1. Cs3RbTe2 (P-4m2): r²SCAN calculated band gap 2.13 eV
2. SrSnF6 (strontium tin fluoride) (R-3m, No. 166): HSE E_f -3.15 eV per atom